DFT results

Q: What does DFT (PBEsol) give for RuTi3 in Immm (+2% equibiaxial strain in (001), other strain components zero)?
A: The lowest optical phonon at the zone centre (negative if imaginary) is 164.0 cm⁻¹.

Task: estimate the DFT (r2SCAN) result for Zn2HgSe3 in C2.
Answer: lowest optical phonon at the zone centre (negative if imaginary) 40.45 cm⁻¹, mean lattice thermal conductivity at 300 K 1.843 W/(m K) and mean lattice thermal conductivity at 300 K with a single isotope of each element 1.856 W/(m K)

Task: estimate the DFT (PBEsol) result for KCsH2I4 in I422 (at a pressure of 1 GPa).
Answer: lowest optical phonon at the zone centre (negative if imaginary) 14.32 cm⁻¹

Task: estimate the r2SCAN+D3(BJ) result for CdCl2 in P3m1.
Answer: lowest optical phonon at the zone centre (negative if imaginary) 19.53 cm⁻¹